Calculated properties

crystal, symmetry, system, method, remark, result
SiGe (F-43m) with In on 3.12% of the Si sites (7.3×10²⁰ cm⁻³), -, "ordered alloy, periodic array of neutral dopants, at the undoped r2SCAN lattice, no spin-orbit coupling", r²SCAN, the same calculation in HSE06 missed its lab check, optical effective mass (undoped host with as many holes in rigid bands) 0.317 m_e; unscreened plasma energy (undoped host with as many holes in rigid bands) 1.78 eV
(2×1)-reconstructed Si0.5Ge0.5(100) with each dimer atom capped by one Cl, -, "GeH4 adsorbed, 1.22 nm² supercell", transition-state theory on ωB97M-V//r2SCAN+rVV10, not checked against measurements; one random arrangement of the alloy, Arrhenius activation energy of molecular desorption (250 °C) 0.05 eV; log10 of the rate constant of molecular desorption in s⁻¹ (150 °C) 12.7; log10 of the rate constant of molecular desorption in s⁻¹ (250 °C) 12.8; log10 of the rate constant of molecular desorption in s⁻¹ (350 °C) 12.9; log10 of the rate constant of molecular desorption in s⁻¹ (450 °C) 12.9
ZnInGaO4, R3m, "Y_In, ordered structure, neutral charge state, defect concentration 1×10²⁰ cm⁻³", r2SCAN + T-matrix and Boltzmann transport, "this method missed its lab check; the real, disordered material conducts heat much less well", mean phonon-defect scattering rate from the mass change alone (0.5 THz) 0.00078 ns⁻¹; mean phonon-defect scattering rate from the mass change alone (1 THz) 0.012 ns⁻¹; mean phonon-defect scattering rate from the mass change alone (1.5 THz) 0.067 ns⁻¹; mean phonon-defect scattering rate from the mass change alone (2 THz) 0.19 ns⁻¹; mean phonon-defect scattering rate from the mass change alone (3 THz) 11 ns⁻¹; mean phonon-defect scattering rate from the mass change alone (4 THz) 4.8 ns⁻¹
C2H2 adsorbed on the mixed aluminum/nickel-terminated (110) face of NiAl already covered with 3.2 iodine atoms per square nanometer, -, surface cell area 0.94 nm², rev-vdW-DF2, this method missed its lab check on clean surfaces, adsorption energy (negative if bound) -2.26 eV; change in adsorption energy from the clean surface (positive if weaker) -0.11 eV
"methylated amorphous SiO2 (a model of SiOCH), with 2.8 Si-CH3 and 1.4 OH per nm²", -, "reaction AcOH → OAc* + H* (by O-H scission, opening one of the surface's Si-O bonds; AcOH = acetic acid), 1.45 nm² cell, gas at 10 Pa", transition-state theory on r2SCAN+rVV10, "this method missed its lab check on sticking probabilities; a lower, reacted state exists; one patch of a glass that a learned potential made; the product can fall back, so it assumes a further step that takes 1 s; the slab may have a lower form; with estimated vibrations", "log10 of the net rate per site in s⁻¹, ignoring competing reactions (150 °C) -13.8; log10 of the net rate per site in s⁻¹, ignoring competing reactions (250 °C) -13.9; log10 of the net rate per site in s⁻¹, ignoring competing reactions (350 °C) -14.0; log10 of the net rate per site in s⁻¹, ignoring competing reactions (450 °C) -14.0"
gas-phase dissociative ionization e⁻ + HCOOMe → O2CH⁺ (rearranged) + CH3 + 2 e⁻, -, parent molecule: methyl formate, B2GP-PLYP-D3(BJ)//ωB97X-D3(BJ), this method's mean absolute error is over its lab check's limit, thermochemical threshold energy at 0 K 11.23 eV
pre-reaction complex of the gas-phase reaction HfCl4 + HOSiH2OSiH2OH → Hf(OSiH2OSiH2OH)Cl3 + HCl, -, singlet; second reactant: a molecular model of a pair of neighbouring silanols; surface modeled: silica, r2SCAN-D4//ωB97X-D3(BJ), not checked against measurements, enthalpy at 298 K relative to the separated reactants -113.8 kJ/mol
Ag at the fcc Cu Σ13 (510)[001] symmetric tilt boundary, -, "Cu-site substitution, d = 1.9 Å from the GB plane, GB area per solute 0.98 nm²", r²SCAN, this method missed its lab check, segregation energy from a substitutional site in bulk Cu (negative if bound) -0.22 eV
gas-phase reaction ZrCp(NMe2)3 + H2O → Zr(NMe2)3(OH) + CpH, -, -, transition-state theory on PBE0-D3(BJ), not checked against measurements; the barrier from the reactants' complex may be much higher, log10 of the rate per molecule in s⁻¹ under 100 Pa of the co-reactant (200 °C) -5.7; log10 of the rate per molecule in s⁻¹ under 100 Pa of the co-reactant (300 °C) -4.2; log10 of the rate per molecule in s⁻¹ under 100 Pa of the co-reactant (400 °C) -3.2
gas-phase silylation Ir(MeCp)(cod) + SiH4 → Ir(SiH3)(cod) + MeCpH, -, "MeCpH: 1-methylcyclopentadiene, cod: 1,5-cyclooctadiene", transition-state theory with Eckart tunneling on PBE0-D3(BJ)//ωB97X-D3(BJ), "not checked against measurements; in ωB97M-V at 300 °C it's limited by the products' separation, so only an upper bound", "log10 of the rate constant in cm³ molecule⁻¹ s⁻¹ (100 °C, high-pressure limit) -33.2; log10 of the rate constant in cm³ molecule⁻¹ s⁻¹ (200 °C, high-pressure limit) -27.4; log10 of the rate constant in cm³ molecule⁻¹ s⁻¹ (300 °C, high-pressure limit) -23.9; log10 of the rate constant in cm³ molecule⁻¹ s⁻¹ (400 °C, high-pressure limit) -22.0"
"the aqueous cleavage of the Si-C bond of SiF-CH2 at a corner of the cage Si4(CH2)6, whose other corners bear H (a cluster model of SiC) by water", -, "3 further explicit waters, in pure water, associative path", PBE0-D3(BJ)/SMD//B3LYP-D4, this method missed its lab check, "Gibbs energy of the reactant complex relative to the separated reactants (25 °C) 20.5 kJ/mol; Gibbs energy of the first transition state relative to the separated reactants (Si-O forms, 25 °C) 127.1 kJ/mol; Gibbs energy of the first intermediate relative to the separated reactants (adduct, 25 °C) 119.1 kJ/mol; Gibbs energy of the second intermediate relative to the separated reactants (adduct, 25 °C) 149.3 kJ/mol; Gibbs energy of the third transition state relative to the separated reactants (Si-C breaks and H transfer, 25 °C) 187.4 kJ/mol; Gibbs energy of the product complex relative to the separated reactants (25 °C) -51.4 kJ/mol"
"TiN(111), with a full layer of O in the places of the next N, after adsorbing 19.4 Cl per nm²", -, "removal of one surface atom as TiCl4(g), 0.93 nm² surface cell", r2SCAN+rVV10, "not checked against measurements; a rebuilt layer, which a real surface needn't reach; an upper bound", "removal energy (at the easiest site found, with any ligands taken from the surface) 2.66 eV"
bixbyite In2O3, Ia-3, "Ni on In's site, on the In site with 6 O neighbours at a mean 2.18 Å, net spin 0 μB at charge +1 and 1 μB at charge 0", r2SCAN + one-dimensional multiphonon theory with HSE06 coupling, "the host also self-traps holes; other routes probably dominate; such values missed their lab check badly, and real capture can be far faster", direct multiphonon capture cross-section at 300 K (hole capture at charge 0) 2.7e-16 cm²
isolated neutral Ar–Zn atom pair, -, "lowest potential curve found, separated-atom asymptote set to zero", scalar-relativistic r2SCAN, not checked against measurements, interaction energy (1.1 Å apart) 53.99 eV; interaction energy (1.2 Å apart) 36.25 eV; interaction energy (1.3 Å apart) 24.41 eV; interaction energy (1.4 Å apart) 16.56 eV; interaction energy (1.5 Å apart) 11.37 eV; interaction energy (1.6 Å apart) 7.935 eV
gaseous W(OMe)2, -, name: dimethoxotungsten, r2SCAN-D4//ωB97X-D3(BJ), not checked against measurements; a ground state's spin is unsure; the ion is at best metastable, adiabatic electron affinity 0.12 eV
the product complex of the gas-phase ligand exchange PtF6 + Al(CH3)3 → Pt(CH3)F5 + Al(CH3)2F, -, triplet, r2SCAN-D4//ωB97X-D3(BJ), not checked against measurements; strong spin-orbit coupling is left out, enthalpy at 298 K relative to the separated reactants -551.9 kJ/mol
"WCl5 adsorbed on 4H-SiC(0001), with one H on each top Si atom", -, "coverage 1.02 per nm², intact", r2SCAN+rVV10, -, net Bader charge on the adsorbate -0.02 e; vacuum level shift on adsorption -0.15 eV; magnitude of the adsorbate's Hirshfeld spin moment 0.99 μB
hexagonal La2O3, P-3m1, "N on O's site next to interstitial H, charge 0, at a 6-fold site of O, C3v symmetry, local vibrational mode: the 2nd highest of 2, a bend or wag of H across its bond to N, 2-fold degenerate", PBEsol at r2SCAN's lattice, -, harmonic wavenumber 749 cm-1
TiSi2O6 (amorphous), -, "reaction Ti-O + H2O → Ti-OH + H-O of one molecule with one Ti-O bond, for cleavage of one typical Ti–O bond of length 1.8 Å, Ti center bound to 5 O, departing O bound to 1 Si and 1 Ti, Ti–O–Si angle 123°", rev-vdW-DF2 on r2SCAN+rVV10 geometries, "barely checked against measurements; a learned potential made the glass; other bonds change too; probably about 0.2 eV too low, to judge by coupled cluster on molecules; the search is unsure in glasses with a metal; includes the molecule's move from another atom, where it may react more easily; the attacked bond doesn't fully break; a higher saddle may lie on the way", activation barrier (from the molecule's lowest state beside the bond) 1.14 eV
non-crystalline In–Ga–Zn oxide with [In]:[Ga]:[Zn] = 3:1:2, -, "In atom (bonded to 5 O at 2.07 to 2.28 Å), melt-quench model no. 4, without defects", r²SCAN, "such values missed their lab check, which had only other elements; a learned potential made the glass", quadrupole coupling C_Q of ¹¹⁵In -295 MHz; field-gradient asymmetry η 0.80
reaction C2HF(g) + e⁻ → C2F⁻(g) + H(g), -, parent molecule: fluoroacetylene, r2SCAN-D4//ωB97X-D3(BJ), not checked against measurements, thermochemical threshold energy at 0 K 2.51 eV
gamma-InSe, R3m, "interstitial O, with the pure elements as reservoirs", HSE06, a lower state may be missing; not checked against measurements, formation energy with Fermi level in mid gap -1.48 eV; most stable charge with Fermi level in mid gap 0.00 e; formation energy with Fermi level at valence band top (charge 0) -1.48 eV
GeSi3, P-4m2, "Cu_Si, ordered alloy, host site 2g (neighbors: 2 × Si, 2 × Ge, ⟨d⟩ = 2.38 Å)", HSE06, a further charge may be stable; this method missed its lab check, highest stable charge 0.00 e
gaseous Si(OtBu)⁻, -, "triplet, anion of: (tert-butoxo)silicon", ωB97X-D3(BJ), -, zero-point energy 3.411 eV
gaseous Si(OMe)3(OtBu), -, -, PBE0-D3(BJ), -, shortest Si-O distance (centre to ligand) 1.618 Å; longest Si-O distance (centre to ligand) 1.628 Å; intrinsic atomic orbital charge on the central Si 1.81 e; Bader charge on the central Si 3.27 e
non-crystalline In–Ga–Zn oxide with [In]:[Ga]:[Zn] = 1:2:1, -, "In atom (neighbours O at 2.16, 2.20, 2.21, 2.24, 2.32 and 2.34 Å; nearest metal Ga at 3.06 Å; 2.68 Å from the defect) at an O vacancy holding one H (charge 0; as H on metal; the missing O was bonded to 1 In and 2 Ga; nearest metals In at 1.7 Å, Ga at 1.8 Å, In at 2.7 Å, Ga at 2.8 Å and Ga at 3.3 Å)", LAK on r2SCAN geometries, a learned potential made the glass; it may ionize in a larger cell; this form is never the stable one in HSE06, net s spin on the atom (in its PAW sphere) 0.004 electrons; net p spin on the atom (in its PAW sphere) -0.001 electrons; net d spin on the atom (in its PAW sphere) 0.000 electrons
2×1-reconstructed Si(100) slab with both atoms of every dimer singly H-terminated, -, "surface Si atom (bonded to 3 Si, and to O of the adsorbate; level with the adsorbate-free surface's top heavy atom) beside reacted acetylacetone (enol) (turned into C5H9O2 (with H from the slab, on Si)), surface coverage 0.85 nm⁻²", HSE06 ΔSCF on r2SCAN+rVV10 geometries, other products may be lower, "core-level Si 2p3/2 binding energy (from the vacuum level of the adsorbate-free surface, calibrated to one measured line) 104.81 eV; core-level Si 2p3/2 binding-energy shift (relative to the substrate's own line) 0.90 eV"
aqueous species MgF(H2O)5⁺, -, "octahedral, S = 0", B3LYP-D4/C-PCM with no outer waters, -, bond length from Mg to F 1.891 Å; shortest bond length from Mg to water 2.114 Å; longest bond length from Mg to water 2.125 Å
antiparallel SnSe2 bilayer undergoing an interlayer translation from the AbC AcB to the AbC BaC registry, -, "P⊥ = 8 GPa, sites bottom → top, anions uppercase", optB86b-vdW, not checked against measurements; sensitive to the choice of valence shells, sliding barrier 100.03 meV per unit cell; sliding barrier per area 7.870 meV/Å²; peak interlayer shear stress 1775 MPa
HCO on Ru(0001) with 9.8 preadsorbed CO per nm², -, surface cell area 1.02 nm², optB88-vdW//rev-vdW-DF2, the same calculation in rev-vdW-DF2 missed its lab check on clean surfaces; an adsorbed state may be short-lived, change in adsorption energy from the clean surface (positive if weaker) 0.16 eV
P42/mnm phase of SnO2 in which germanium substitutes for 3.12% of the tin atoms (8.6×10²⁰ dopants per cm³), -, "non-SOC calculation, ordered array of neutral impurities, host at its undoped r2SCAN lattice constants", HSE06 on r2SCAN geometries, not checked against measurements, shift of the valence band edge on doping (aligned at the host's cores) 0.043 eV; spectral weight kept by the valence band edge 97 %; share of the valence band edge on Ge 0.0 %; shift of the conduction band edge on doping (aligned at the host's cores) -0.059 eV; spectral weight kept by the conduction band edge 99 %; share of the conduction band edge on Ge 2.2 %
Al(CH3CH(CH2)CH3)3 adsorbed on Al-terminated RuAl(100) precovered with 14.9 Al per nm², -, surface cell area 1.61 nm², rev-vdW-DF2, this method missed its lab check on clean surfaces; an adsorbed state may be short-lived; the layer is metastable, adsorption energy (negative if bound) -1.20 eV